Calculations on Ba2TiMnO6 (P4/mmm) with BLYP (remark: not the ground state; doubtful: it includes the strain energy of another functional's geometry) yield a formation energy per atom of -2.9 eV atom⁻¹.
With r²SCAN+D4, we obtain for ordered GaSe0.75S0.25 (No. 156) a formation energy per atom of -0.7 eV atom⁻¹.
Calculations on BaTiS3 (barium titanium trisulfide) (No. 38) with DFT (LDA) yield a formation energy per atom of -1.8 eV atom⁻¹.
Calculations on CaLi3MnP3 (No. 148) with DFT (PBE) yield a formation energy per atom of -0.6 eV atom⁻¹.
Calculations on BeHg4SeTe4 (No. 160) with DFT (PBEsol) yield a formation energy per atom of -0.1 eV atom⁻¹.
With WC, we obtain for Nb4OSb2 (No. 187) a formation energy per atom of -0.4 eV atom⁻¹.
Experiment gives AgMg (B2, Pm-3m) a formation enthalpy of -37.6 kJ/mol. With r²SCAN+rVV10, we obtain for AgMg (No. 166) (remark: doubtful: it includes the strain energy of another functional's geometry) a formation energy per atom of -0.1 eV atom⁻¹.
With rev-vdW-DF2, we obtain for MgSn3O4 (P4mm) a formation energy per atom of -1.7 eV atom⁻¹.